ZnBe4S5 (Imm2) / HSE / magnetic moment per atom: 0.00 Bohr magnetons per atom
BiGeAsO6 (P312) / r²SCAN / magnetic moment per atom: 0.00 Bohr magnetons per atom
cubic HK3Te (Pm-3m) / vdW-DF3-opt2 / magnetic moment per atom: 0.00 Bohr magnetons per atom
monoclinic OsPTe (P2_1/c) / r²SCAN / magnetic moment per atom: 0.00 Bohr magnetons per atom
monoclinic mercury(II) molybdate (HgMoO4) (P2/c) / r2SCAN+D4 / magnetic moment per atom: 0.00 Bohr magnetons per atom
hexagonal IrMgTh (P-62m) / r²SCAN / magnetic moment per atom: 0.00 Bohr magnetons per atom
orthorhombic ClLuTe (Pmmn) / r2SCAN+D4 / magnetic moment per atom: 0.00 Bohr magnetons per atom
hexagonal Au4NaSr (P6/mmm) / GGA-PBEsol / magnetic moment per atom: 0.00 Bohr magnetons per atom
monoclinic Al2O5Zn2 (P2_1) / r²SCAN / magnetic moment per atom: 0.00 Bohr magnetons per atom
Ca2MgP2 (Cmc21) / r2SCAN+rVV10 / magnetic moment per atom: 0.00 Bohr magnetons per atom
orthorhombic potassium fluoborate / r2SCAN+rVV10 / magnetic moment per atom: 0.00 Bohr magnetons per atom
rhombohedral CrF6Lu (R-3) / r2SCAN+U / magnetic moment per atom: 0.00 Bohr magnetons per atom
K4S3Cl2 (Cmc21) / r2SCAN+rVV10 / magnetic moment per atom: 0.00 Bohr magnetons per atom
NbGeSb (P4/nmm) / r²SCAN / magnetic moment per atom: 0.00 Bohr magnetons per atom
tetragonal Ge4NaRb3 (P-4m2) / r²SCAN / magnetic moment per atom: 0.00 Bohr magnetons per atom
rhombohedral Hg2SSe (R3m) / HSE06+D3 / magnetic moment per atom: 0.00 Bohr magnetons per atom
LaFeN2 (I-42d) / r²SCAN / magnetic moment per atom: 0.00 Bohr magnetons per atom
monoclinic O8ScSe2V (P2_1/c) / r2SCAN+rVV10 / magnetic moment per atom: 0.00 Bohr magnetons per atom
orthorhombic antimony sulfide iodide (SbSI) (Pnma) / HSE06+D3 / magnetic moment per atom: 0.00 Bohr magnetons per atom
cubic perovskite AgF3Zn / r²SCAN / magnetic moment per atom: 0.00 Bohr magnetons per atom
monoclinic HgMgP2Sr (P2_1/m) / r²SCAN / magnetic moment per atom: 0.00 Bohr magnetons per atom
rhombohedral Cs6Sb2Se7 (R3) / r2SCAN+rVV10 / magnetic moment per atom: 0.00 Bohr magnetons per atom
orthorhombic AgGaSeTe (I2_12_12_1) / r2SCAN+rVV10 / magnetic moment per atom: 0.00 Bohr magnetons per atom
orthorhombic ClGaTe (Pnnm) / vdW-DF3-opt2 / magnetic moment per atom: 0.00 Bohr magnetons per atom